A neutral Cd atom on Ga's site in clean GaAs(001)-c(4×4)β (1.28 nm² cell) was studied in rev-vdW-DF2//r2SCAN+rVV10 (remark: r2SCAN+rVV10 missed its lab check; may include the trapping of the dopant's carrier), where its segregation energy from the ninth atomic layer to the third atomic layer (negative if favourable) equals -0.20 eV, its segregation energy from the ninth atomic layer to the fifth atomic layer (negative if favourable) equals 0.00 eV and its segregation energy from the ninth atomic layer to the seventh atomic layer (negative if favourable) equals -0.05 eV.
Within r2SCAN+rVV10, a neutral Zn atom on Ga's site in clean GaAs(001)-c(4×4)β, strained by −3.0% in its plane (1.20 nm² cell) (remark: this method missed its lab check) is found to have a segregation energy from the ninth atomic layer to the third atomic layer (negative if favourable) of 0.02 eV, a segregation energy from the ninth atomic layer to the fifth atomic layer (negative if favourable) of 0.00 eV and a segregation energy from the ninth atomic layer to the seventh atomic layer (negative if favourable) of -0.01 eV.
A neutral In atom on Ga's site in clean GaAs(001)-c(4×4)β, strained by +3.0% in its plane (1.35 nm² cell) was studied in HSE06-D3(BJ)//r2SCAN+rVV10 (remark: r2SCAN+rVV10 missed its lab check), where its segregation energy from the ninth atomic layer to the third atomic layer (negative if favourable) equals -0.26 eV, its segregation energy from the ninth atomic layer to the fifth atomic layer (negative if favourable) equals -0.05 eV and its segregation energy from the ninth atomic layer to the seventh atomic layer (negative if favourable) equals -0.06 eV.